First-principles data

At the MACE-MPA-0 (machine-learned potential) level, Ag4ZnCdSi2S4Se4 (P1) shows a polycrystalline transverse sound velocity of 1.761 km s⁻¹ and a Debye temperature ΘD from the average sound velocity of 204.6 K.

At the N12-SX level, the (100) surface of Sc2Si3 (Fdd2) (9.0 Å thick film) (remark: doubtful: it includes the strain energy of another functional's geometry) shows a specific surface energy of 1.49 J/m².

According to HSE06, the (110) surface of TiPdZnAl (F-43m) (6.5 Å thick film) (remark: doubtful: it includes the strain energy of another functional's geometry) has a specific surface energy of 1.45 J/m².

At the PBEsol level, the (11-20) surface of Co2NiAl4 (R3m) (5.4 Å thick film) shows a magnetization M of 0.19 μB/atom.

According to PET-OMat-S (machine-learned potential), the (001) surface of Y2Ge3 (Immm) (8.3 Å thick film) has a specific surface energy of 1.41 J/m².

At the EV93 level, the (10-10) surface of Sc2CoAl3 (P63/mmc) (4.5 Å thick film) shows a near-Fermi-level density of states (DOS, window half-width ≈ 0.2 eV) of 1.077 states/eV per atom.

At the PET-MAD-S 1.6 (machine-learned potential) level, InAu3Sb (Pmmn) shows a Debye temperature ΘD from the average sound velocity of 144.9 K.

At the HISS level, the (010) surface of Mg2CdZnO4 (Cm) (8.3 Å film) shows a theoretical lowest direct bandgap of 3.911 eV.